Calculated properties

α-cristobalite SiO2(101) with 4.9 single silanols per nm², band of the torsion of OH bonded to Ta (mixed with the Ta-O stretch of OH bonded to Ta; the higher in wavenumber of 2 such; one mode per cell) at the reacting site before the step Ta-O-H* + HfCl4 → Ta-O-HfCl3* + HCl (earlier: TaCl5 binds at O-H and loses Cl as HCl, then H2O replaces the grafted group's Cl with OH, releasing HCl (four times)), 1.6 nm² cell / rev-vdW-DF2 (remark: such values missed their lab check in r2SCAN+rVV10; less sure, as it couples to atoms that were held) / ω_harm: 761 cm-1